Calculated properties

LAK on r2SCAN geometries run on InGaZnO4 quenched into the amorphous state at 270 K ps⁻¹, In atom (bonded to 6 O at 2.10 to 2.57 Å), defect-free, quenched sample 6 (remark: such values missed their lab check, which had only other elements; a learned potential made the glass) finished: indium-115 quadrupolar coupling C_Q = 151 MHz